Computed values

Task: estimate the GGA-PBE result for TaWSe$_8$ (P422).
Answer: lowest q = 0 optical phonon frequency ν$_{opt}$ (minus sign if imaginary) -88.27 cm^-1

Q: What does CHGNet 0.3.0 (machine-learned potential) give for W2MoSi6 (C222)?
A: The lowest q = 0 optical phonon frequency ν$_{opt}$ (minus sign if imaginary) is 45.11 cm^-1.

Q: What does rigid-ion Morse (force field) give for Ba$_3$Zr$_2$SnO$_9$ (P4/mmm)?
A: The lowest q = 0 optical phonon frequency ν$_{opt}$ (minus sign if imaginary) is 79.83 cm^-1.

Task: estimate the GGA-PBEsol result for ordered In$_{0.5}$Ga$_{0.5}$P$_{0.5}$As$_{0.5}$ (P3m1) (-0.5% biaxial strain parallel to (11$\bar{2}$0)).
Answer: lowest q = 0 optical phonon frequency ν$_{opt}$ (minus sign if imaginary) 50.59 cm^-1